Calculated properties

Within rev-vdW-DF2, P_Si in Ti5Si3(0001) (Si/Ti-terminated, site depth 2.6 Å) (remark: this method missed its lab check on pure metals) is found to have a substitution energy (P taken from gaseous PH3 minus 3/2 H2, Si returned to solid Si) of -1.35 eV and a segregation energy (from the like site 5.1 Å deep, negative if this site is favored) of 0.01 eV.
Within DD-RSH-CAM, interstitial F in α-TeO2 (P41212) is found to have a distance from the F atom to its nearest neighbour, Te (charge +1) of 1.82 Å and a distance from the F atom to its nearest neighbour, Te (charge -1) of 2.20 Å.
Within r²SCAN+rVV10, the polar Pca2₁ phase of Hf0.5Zr0.5O2 with 12.5 cat.% In and 12.5 cat.% Ta (at zero stress, single quasirandom Hf12Zr12In4Ta4O64 supercell without domain walls, tensor axes: 1 long axis, 3 along P (P = 0 in fluorite)) is found to have a clamped-ion piezoelectric constant e33 of 0.62 C/m², an internal-strain part of the piezoelectric constant e33 of -2.31 C/m² and a clamped-ion elastic constant C33 of 436 GPa.
Within rev-vdW-DF2, the surface reaction Al(N(CH3)2)3(ads) + TiBr4(ads) → Al(N(CH3)2)3Br(ads) + TiBr3(ads) on Al-terminated Al3Ti(110) (remark: this method puts whole depositions too far uphill; the program warned about an electronic state) is found to have a reaction energy (each species adsorbed separately) of 0.47 eV.
H2 adsorbed on methylated amorphous SiO2 (a model of SiOCH), with 2.8 Si-CH3 and 1.4 OH per nm², carrying the product of O-H* + Ru(EtCp)2 → O-Ru(EtCp)* + EtCpH (lateral cell area 1.45 nm², under 10 Pa of gas) was studied in transition-state theory on r²SCAN+rVV10 (remark: not checked against measurements; one patch of a glass that a learned potential made; the precursor's own reaction is doubtful; the slab may have a lower form), where its log10 of the equilibrium fractional coverage by the intact molecule, ignoring reactions (250 °C) equals -5.9.
Within B2GP-PLYP-D3(BJ)//ωB97X-D3(BJ), the gas-phase dissociation PH(OMe) → P(OMe) + H (remark: not checked against measurements) is found to have a bond dissociation energy at 0 K of 3.03 eV.
Within B2GP-PLYP-D3(BJ)//ωB97X-D3(BJ), the RuH2⁺ (rearranged) + H + 2e⁻ channel in the electron ionization of gas-phase RuH3 (remark: not checked against measurements) is found to have a thermochemical threshold energy at 0 K of 9.80 eV.
electron-impact ion-pair formation from gas-phase V(O)H giving VH⁺ and O⁻ was studied in PBE0-D3(BJ)//ωB97X-D3(BJ) (remark: not checked against measurements), where its thermochemical threshold energy at 0 K equals 11.82 eV.
the planar-constrained layered hexagonal phase of GaN with scandium occupying entire c-axis columns at a cation fraction of 41.7% (relaxed lattice, Ga28Sc20N48 simulation cell) was studied in DFT-LDA (remark: not checked against measurements), where its energy relative to the wurtzite phase equals 124.1 meV per formula unit.
The La vacancy (VLa) in hexagonal La2O3 (P-3m1, No. 164) (charge -2, spin 1/2, about Cs symmetry, nucleus: La with 8 O at 2.34 to 2.88 Å, 2.75 Å from the atom with the most spin) was studied in DD-PBE0 on HSE06 geometries (remark: this charge is never the stable one; the state is in doubt; the isotropic part lacks core polarization), where its isotropic ¹³⁹La hyperfine coupling a equals -21.5 MHz and its axial ¹³⁹La hyperfine coupling b (A∥ = a + 2b) equals -1.52 MHz.
Within r²SCAN+rVV10, one Mo atom on free-standing graphene with a divacancy (remark: this method missed its lab check) is found to have a binding energy (at its deepest site, against the free atom, positive if bound) of 6.78 eV, an energy relative to the free atom (at the transition state for passing through) of -5.03 eV, an energy relative to bulk Mo (at its deepest site) of -0.79 eV, an energy relative to bulk Mo (at the transition state for passing through) of 0.96 eV, an energy relative to an adatom on the pristine sheet (at its deepest site) of -6.48 eV and an energy relative to an adatom on the pristine sheet (at the transition state for passing through) of -4.73 eV.
Within r²SCAN+rVV10, the (010) 180° DW in polar Pca21-phase HfO2 (+1% biaxial strain ⊥ polar axis, tetragonal motif kept, polar layers shifted half a cell) (remark: not checked against measurements) is found to have a wall energy of 368.9 mJ/m², a barrier for the whole wall to move one step (with oxygen staying in its cation tetrahedron) of 35.4 mJ/m², a change in polarization across the wall (with oxygen staying in its cation tetrahedron) of 101.3 μC/cm² and an expansion across the wall of 8 pm.
Within PBEsol on r²SCAN geometries, Rh interstitial in a-Ta4N (largest interstitial voids as initial sites, relaxed, arithmetic mean over sites) (remark: not checked against measurements; a learned potential made the glass) is found to have a solution energy (against bulk Rh) of -1.11 eV.
A H substitutional on Sb (HSb) in GaSb was studied in HSE, where its distance from the H atom to its nearest neighbour, Ga (charge +2) equals 1.60 Å, its displacement of the H atom from the lattice site (charge +2) equals 0.92 Å, its distance from the H atom to its nearest neighbour, Ga (charge 0) equals 1.60 Å, its displacement of the H atom from the lattice site (charge 0) equals 1.00 Å, its distance from the H atom to its nearest neighbour, Ga (charge -2) equals 1.66 Å and its displacement of the H atom from the lattice site (charge -2) equals 1.26 Å.
a free pair of neutral fluorine and germanium atoms (lowest potential curve found, separated-atom asymptote set to zero) was studied in scalar-relativistic CCSD(T) (remark: not checked against measurements), where its interaction energy (1 Å apart) equals 36.47 eV, its interaction energy (1.1 Å apart) equals 18.13 eV, its interaction energy (1.2 Å apart) equals 7.449 eV, its interaction energy (1.3 Å apart) equals 1.320 eV, its interaction energy (1.4 Å apart) equals -2.111 eV and its interaction energy (1.5 Å apart) equals -3.948 eV.
Within RPBE//PBE0-D3(BJ), the gas-phase reaction CH3CH(CH3)CH(CH3)CH3 → CH3C(CH3)C(CH3)CH3 + H2 (remark: not checked against measurements) is found to have a reaction enthalpy at 298 K of 82.6 kJ/mol.